DFT results

At the r2SCAN+rVV10 level, In₃K₂RbBr₆ (C2/m, No. 12) shows an indium 5p occupation number per atom of 0.8, a bromine 4p occupation number per atom of 5.6 and a centroid of the occupied Br 4p PDOS (E$_{VBM}$ = 0) of -2.07 eV. At the r2SCAN level, V4NiGeC2 (P-6m2) shows a compression modulus of 214 GPa. According to r2SCAN+rVV10, La$_3$CSe$_2$ (C2/c) has an ε$_2$ at 3 eV excluding the intraband (Drude) term of 4.7 and an ε$_2$ at 5 eV excluding the intraband (Drude) term of 8.1. At the r2SCAN level, Y$_3$RuIr$_2$ (P$\bar{3}$m1) shows a ħω_p (intraband, unscreened) of 5.82 eV, an energy of the lowest plasmon mode of 11.25 eV, a localized surface plasmon resonance quality factor −ε$_1$/ε$_2$ at 633 nm of 0.69, a solar energy absorption of an opaque layer of 38 %, a daylight transmittance of a 10 nm film of 45 % and an energy width ΔE of the hyperbolic window of 0.00 eV. At the r2SCAN+rVV10 level, TlTaCl$_6$ (C2/c) shows an EFG V$_{zz}$ (Tl) of -0.84 ×10²¹ V/m², a η$_Q$(Tl) of 0.57, an EFG V$_{zz}$ (Ta) of 0.83 ×10²¹ V/m², a η$_Q$(Ta) of 0.60, a size of the Ta NMR quadrupolar coupling C$_Q$ of 63.4 MHz and a highest nuclear quadrupole resonance frequency of tantalum of 13.1 MHz. According to r2SCAN shifted to the HSE06 gap, FrNaSO4 (P21/m) has a long-wavelength refractive index of 1.57, a high-frequency dielectric constant of 2.46, a n(589 nm) of 1.58, a static electronic birefringence of 0.007, a Δn at 589 nm of 0.007 and an Abbe number V$_d$ of 75. At the r2SCAN+rVV10 level, Y2TeS (R3m) shows a CIELAB lightness L* of 71, an a* coordinate in CIELAB color space of 5, a CIE b* of 27 and a chroma (C*$_{ab}$) of 28. At the r2SCAN with spin–orbit coupling level, Fr$_3$PdF$_5$ (P4/mbm) shows a spin-orbit-induced spin splitting in the valence band of 0.00 meV, a valence-band spin-splitting coefficient α of 0.00 eV Å, a spin splitting of the conduction band of 0.00 meV and a linear spin-splitting coefficient of the conduction band of 0.00 eV Å.